Simulation summary

ωB97X-D3(BJ) predicts that gaseous BMe2(CH2SiMe3)⁺ (doublet, cation of: dimethyl(trimethylsilylmethyl)borane) has a highest methyl ligand spin population (Hirshfeld) of 0.17 and a Hirshfeld spin population on the trimethylsilylmethyl ligand of 0.71.